Computed values

crystal  symmetry  case  method  mean atomic volume [Å³/atom]
Si2GeSn  P3m1  -4.5% biaxial strain in the (0001) plane  r2SCAN meta-GGA  22.5
WSeTe  P63mc  -  DFT-LDA  21.8
Ti₂TaNbN₄  #10  under 8 GPa pressure  vdW-DF-cx  9.8
Ti₄CoNiCu₂  #99  +1.2% (110) biaxial strain  DFT (PBE)  14.2
Mn₆GaAl  #65  +1.6% (001) biaxial strain  PET-OMat-S (machine-learned potential)  12.7
ScCu₂InO₄  #164  -1% strain applied along the [1-100] axis  DFT (PBE)  13.6
wurtzite AlP  -  +1% (0001) biaxial strain  DFT (PBE)  21.5
GeTiO4  P-421m  +0.8% biaxial strain in the (001) plane  rigid-ion Morse (force field)  10.0
Ga₄Sb₃P  #215  -  PET-OMat-S (machine-learned potential)  27.6
MgAgZnPb  #216  -  SevenNet-l3i5 (machine-learned potential)  22.0
PtPb3Se3Te  P4/mmm  -  PET-OMat-S (machine-learned potential)  27.8
Ca₂Cu₆P₅  #139  -  PET-OMat-S (machine-learned potential)  15.2